Computed values

PbGe3STe2Se (Cm, #8) by r²SCAN (remark: doubtful: the cell and its end members may not have kept one structure) => mixing enthalpy with respect to Cm PbGe3SSe3 and Cm PbGe3STe3 3.922 meV per atom